First-principles data

## ordered HfPtZn0.5Hg0.5 [P-1]
TM results
calculated band gap: 0.0 eV

## InBN2 [P-4m2], -0.75% (110) biaxial strain
TPSSh results
calculated band gap: 1.5 eV

## LiTlCl2 [Cmcm], -1.5% biaxial strain in the (010) plane
sX-LDA results
calculated band gap: 3.7 eV

## AlB2-type HfB2 [P6/mmm], -3% uniaxial strain along [11-20]
MN12-SX results
calculated band gap: 0.0 eV
lab value: unstrained HfB2 (P6/mmm): band gap = 0 eV (a metal, no gap)